Simulation summary

crystal; symmetry; case; theory; remark; result
VCu2(101); I4/mmm, No. 139; 9.8 Å thick layer; HISS; -; theoretical E_gap 0.00 eV
Ni2AuAgSn4; C2/m, No. 12; -; PET-OMat-S (machine-learned potential); without LO-TO splitting; top zone-centre optical mode 219 cm^-1
Ti8C3N2; C2/m, No. 12; -; DFT (r2SCAN); -; "unit cell dimension a 10.48 Å; unit-cell parameter b 6.056 Å; unit-cell edge length c 5.249 Å"
Cu3Au-type Mn3Sb(111); -; 6.5 Å thick layer; rev-vdW-DF2; -; "DOS near EF (about ±0.2 eV) 1.409 states/eV per atom; spin polarization ratio near the Fermi energy -31.08 %; maximum local spin moment 3.057 μ_B"
HfTe2; P-3m1, No. 164; V_{Te}⁰, (0001)-oriented, in-plane biaxial strain of -2.4%, supercell size 27 atoms; rev-vdW-DF2; -; "mean radial displacement of the defect's first coordination shell (positive outward) 0.252 Å; largest atomic shift in the host crystal 0.253 Å"
ordered Cd0.4Hg0.6S0.4Se0.6; Cm, No. 8; -; PET-MAD-S 1.6 (machine-learned potential); -; mean atomic volume 27.9 Å3/atom
LiLa2ReO6(010); P21/c, No. 14; 8.5 Å thick layer; r2SCAN+rVV10; -; electron affinity (EA) 4.20 eV
ordered LiBa0.5Sr0.5Sb(11-20); P-3m1, No. 164; 12.1 Å thick layer; DFT (r2SCAN); -; electron affinity (EA) 2.33 eV
Bi2O2Se(001); C2/c, No. 15; 5.7 Å thick layer; GW (G0W0@PBEsol); -; theoretical E_gap 3.64 eV
B4P2AsSb; P-4m2, No. 115; P_{i}⁰, 32-atom supercell; DFT (r2SCAN); -; "total magnetization of the cell 1 μ_B; maximum local spin moment 0.133 μ_B"
Ta2PtAl3; R-3m, No. 166; V_{Ta}⁰, 24-atom supercell; GAM; -; DOS near EF (about ±0.4 eV) 0.507 states/eV per atom
Ta3Nb8(001); C2/m, No. 12; 12.4 Å thick layer; HSE12; -; theoretical E_gap 0.00 eV
Hf2S3Se; Pm; sheet, 2 layers; HSE06+D3; -; energy of cleavage 0.25 J/m^2
NbO; Pm-3m, No. 221; H_{O}, 1 out of 12; PBEsol+DMFT; -; "largest paramagnetic-state d-shell local moment at long times 0.087 μ_B; instantaneous d-shell moment (maximum over sites) 1.638 μ_B"
Cd2HgSe2Te; P3m1, No. 156; -; DFT (r2SCAN); doubtful: the gap is so narrow that the bands may be crossed or inverted; theoretical E_gap 0.03 eV
ordered TiIrSi0.5Ge0.5; P-6m2, No. 187; -; r2SCAN+SOC; -; formation energy from the elements -0.83 eV per atom
LaY2In; I-4m2, No. 119; V_{In}⁰, 36-atom supercell; hybrid DFT (HSE06); -; DOS near EF (about ±0.4 eV) 0.969 states/eV per atom
Rb9BaCu2Sb4; P1, No. 1; intermediate pair; MS0; doubtful: the moment doesn't fit the electron count, so bands are partly filled on this k-mesh; "total magnetization of the cell 1.222 μ_B; maximum local spin moment 0.057 μ_B"
Sc4RuPd3; P4/mmm, No. 123; Ni_{Ru}, 1 out of 4; MACE-MPA-0 (machine-learned potential); -; energy of substitution 0.37 eV
LaScPd2Ga2; P-3m1, No. 164; -; hybrid DFT (HSE06); -; theoretical E_gap 0.00 eV
Ba2RuO2Se2(010); C2/m, No. 12; 4.0 Å thick layer; r2SCAN+D3(BJ)-ATM; doubtful: it includes the strain energy of another functional's geometry; surface energy σ 0.71 J/m^2
L12 Fe3Ge(111); -; 8.3 Å thick layer; r2SCAN+rVV10; -; magnetic moment per atom 1.88 μB per atom
VMo2TaS8; Imm2, No. 44; -; HSE06+D3(BJ); -; "DOS near EF (about ±0.4 eV) 0.062 states/eV per atom; spin polarization ratio near the Fermi energy -68.14 %; maximum local spin moment 1.440 μ_B"
YAlSi; I41md, No. 109; Si_{Al}⁰, 30-atom supercell; DFT (r2SCAN); -; "mean radial displacement of the defect's first coordination shell (positive outward) -0.035 Å; largest atomic shift in the host crystal 0.059 Å"
Li2PdBr6; P-31m, No. 162; V_{Li}⁰, 27-atom supercell; r2SCAN+rVV10; -; "total magnetization of the cell 0.995 μ_B; maximum local spin moment 0.116 μ_B"
Mg4Rh5Ge; P4/mmm, No. 123; -; hybrid DFT (HSE06); -; DOS near EF (about ±0.2 eV) 0.281 states/eV per atom
alpha-Mg3N2; -; Fe_{Mg}, 1 out of 24; PBEsol+SOC; -; "total magnetization of the cell 4.073 μ_B; maximum local spin moment 3.208 μ_B; maximum absolute local orbital moment 0.092 μ_B"
Zr5TiC6(100); C2/m, No. 12; 20.8 Å thick layer; hybrid DFT (HSE06); -; DOS near EF (about ±0.2 eV) 0.097 states/eV per atom
RbNiBr3; P63/mmc; (10-10) surface, 6.3 Å film; HISS; not the ground state; electron affinity (EA) 2.49 eV
In5GaAs2Sb4; C2; -; PET-MAD-S 1.6+D3(BJ) (machine-learned potential); -; θD^el 213.1 K
TiRh2Sn; I4/mmm; neutral Sn vacancy, 32-atom cell; SOGGA11; doubtful: the average over energy may be far from the value at the Fermi level itself, and can even change the other way; DOS near EF (about ±0.4 eV) 0.459 states/eV per atom
TaNb2W3C3; P3m1; neutral Nb-on-Ta antisite, 36-atom cell, from the pure elements; PET-OMAD-S (machine-learned potential); -; defect formation energy 0.13 eV